{"formula": "Ti at the Σ13 (31-40)[0001] symmetric tilt grain boundary in hcp Ru", "case": "substituting for Ru 2.2 Å from the boundary plane, one solute atom per 0.83 nm²", "xc": "r2SCAN", "remark": "this method missed its lab check", "impurity segregation energy with respect to the substitutional position in bulk Ru (negative = attractive) [eV]": -0.37}